formula; space group; system; theory; remark; result
gaseous HfF4(NHMe2); -; name: (dimethylamine)tetrafluorohafnium; binary-encounter-Bethe (BEB) theory on Hartree-Fock orbitals with an ωB97M-V threshold; "not checked against measurements; Hartree-Fock's electronic state may differ from DFT's"; "total electron ionization cross section at 12 eV 0.0514 Å²; total electron ionization cross section at 15 eV 0.298 Å²; total electron ionization cross section at 20 eV 2.13 Å²; total electron ionization cross section at 30 eV 6.62 Å²; total electron ionization cross section at 50 eV 11.3 Å²; total electron ionization cross section at 70 eV 13.2 Å²"
bare TiN(100); -; "reaction InCp → C5H4In* + H* (by C-H scission, on the surface's metal atoms; InCp = (cyclopentadienyl)indium), 1.16 nm² cell"; RPBE//r2SCAN+rVV10; "r2SCAN+rVV10 missed its lab check on barriers; its electronic state is in doubt"; "activation barrier relative to the adsorbed state 1.69 eV; E_TS − E(separated reactants) 1.99 eV"
the gas-phase reaction Ba(dmap)2 → Ba(dmap) + dmap; -; dmap: 1-dimethylamino-2-propoxo; ωB97M-V//PBE0-D3(BJ); not checked against measurements; "bond dissociation enthalpy (BDE) at 298 K 442.8 kJ/mol; ΔG (298 K, 1 bar) 378 kJ/mol; ΔG (500 K, 1 bar) 331 kJ/mol; ΔG (700 K, 1 bar) 284 kJ/mol"
Ge(100)-(2×1):H,OH (one of each per dimer, OH at the same end of every dimer in a row); -; "band of the antisymmetric deformation of CH3 bonded to C (mixed with the scissor of CH2 bonded to C and N; 6 modes per cell) at the reacting site after the step O-H* + Hf(NEtMe)4 → O-Hf(NEtMe)3* + HNEtMe, 1.3 nm² cell"; PBEsol; the product may have lower forms; intensity-weighted ⟨ν̃_harm⟩ 1409 cm-1
TiSi2 (titanium disilicide); No. 63; hydrogen trapped by the silicon vacancy, the lowest of the inequivalent Si sites, H next to 3 Ti and 3 Si; r2SCAN; not checked against measurements; "vacancy trapping energy of interstitial hydrogen neglecting zero-point energy (positive when trapping is favorable) 1.02 eV; binding energy E_b between the vacancy and the H interstitial (zero-point vibrations included, positive if binding is favourable) 1.07 eV"
Si2H6/a-SiO2 (dried surface, strained exposed Si, 1.4 free OH nm⁻²); -; coverage 0.69 per nm², reacted: split into Si2H5 (on O) and H (on Si), 1 Si-H bond opened; r2SCAN+rVV10; "this method missed its lab check; one small patch, and a learned potential made the glass; the surface is metastable, as it has a lower form; other products may be lower"; energy change on reactive adsorption of the gas-phase molecule (negative if exothermic) -2.80 eV
bare (0001) face of cobalt; -; HfCl4 adsorbed, 0.84 nm² cell; transition-state theory on optB88-vdW//r2SCAN+rVV10; not checked against measurements; "Arrhenius E_a for molecular desorption at 250 °C 1.75 eV; log10 of the rate constant for non-dissociative desorption in s⁻¹ at 150 °C -4.2; log10 of the rate constant for non-dissociative desorption in s⁻¹ at 250 °C -0.1; log10 of the rate constant for non-dissociative desorption in s⁻¹ at 350 °C 2.5; log10 of the rate constant for non-dissociative desorption in s⁻¹ at 450 °C 4.5"
thermal ABC-type ALD of CoSi2 (A = Co(CO)3(NO), B = Si2Cl6, C = H2) on Si-terminated CoSi2(111); -; doses: 10 Pa for 2 s then 100 Pa for 10 s then 100 Pa for 10 s, with 5 s purges; a mean-field microkinetic model on r2SCAN+rVV10//rev-vdW-DF2 (worse than guessing on published processes); "this model missed its lab check; the model has no sink for the precursor's carbon, so any that stays limits growth; self-limited growth, off the film's composition, with solid Si3N4 favoured"; "net Co loading per cycle at T = 400 °C 0.42 atoms/nm²; net Si loading per cycle at T = 400 °C 0.43 atoms/nm²"
MoIr3; P63/mmc; r2SCAN structure; r2SCAN; -; "resistivity–mean free path product for transport along a, constant-λ approximation 9.60 ×10⁻¹⁶ Ω m²; ρ₀λ product along c (constant mean free path approximation) 8.44 ×10⁻¹⁶ Ω m²; ρλ product (constant mean free path, from the direction-averaged conductivity) 9.18 ×10⁻¹⁶ Ω m²"
TS3 for Si–O bond cleavage in Si(OSiH3)F2-OSiH3 (SiO2 cluster model) by aqueous HF2⁻; -; "3 further explicit waters, etchant at 1 mol/L, associative path; at this point: Si-O breaks"; B3LYP-D4/C-PCM; -; "r(Si–O_leaving) 2.855 Å; modulus of the imaginary frequency ω_i 69 cm-1"
Ga,Nb-codoped polar orthorhombic HfO2 (Pca2₁) with 12.5% Ga and 12.5% Nb on the cation sites; -; stress-free, one quasi-random Hf24Ga4Nb4O64 cell; r2SCAN+rVV10; -; "theoretical density 9.463 g/cm³; effective phonon frequency of the polar modes 289 cm-1"
Pca2_1 HfO2(001) ferroelectric capacitor with Si-terminated CoSi2(001) electrodes under short-circuit boundary conditions; -; 8 cation planes thick, fluorite-type CoSi2 strained to fit the film, abrupt single-domain model, polarization counted from cubic fluorite, at the interface that the polarization points toward; r2SCAN+rVV10; "not checked against measurements; the electrode is strained by up to 5.6%"; "2D density of O(film)···Si(electrode) close contacts 7.6 per nm²; d_min(O_film–Si_electrode) 1.73 Å; mean separation of film O and electrode Si atoms in contact across the interface 1.74 Å; 2D density of Hf(film)···Si(electrode) close contacts 30.6 per nm²; d_min(Hf_film–Si_electrode) 2.80 Å; mean separation of film Hf and electrode Si atoms in contact across the interface 2.93 Å"
the gas-phase dissociative ionization e⁻ + Si(OMe)(OEt) → Si(OEt) + OCH3⁺ (rearranged) + 2 e⁻; -; -; B2GP-PLYP-D3(BJ)//ωB97X-D3(BJ); not checked against measurements; reaction threshold energy from thermochemistry at 0 K 11.92 eV
RuO4/NH3 thermal ALD process for Ru on Ru(10-15); -; doses: 10 Pa for 2 s then 100 Pa for 10 s, with 5 s purges; a mean-field microkinetic model on optB88-vdW//rev-vdW-DF2 (worse than guessing on published processes); "this model missed its lab check; every site acts as a step edge in the model; no growth of Ru; that may be false, as this functional puts deposition too far uphill"; net Ru loading per cycle at T = 100 °C 0.00 atoms/nm²
wz-Al0.75Sc0.25N with a cation-site Y concentration of 16.7%; -; (0001) film at -2% biaxial strain, one quasi-random Al28Sc12Y8N48 cell, uniform polarization reversal through the layered hexagonal structure; HSE06 on r2SCAN+rVV10 geometries; -; calculated band gap E_g (at the transition state) 2.37 eV
MgO; Fm-3m; in shear on (110) along [1-10], other stresses relaxed; HSE06 on r2SCAN geometries; "the same calculation in r2SCAN missed its lab check; in r2SCAN an instability sets in before the peak"; theoretical strength in shear τ_th (estimated at the strain of the r²SCAN stress peak) 15.2 GPa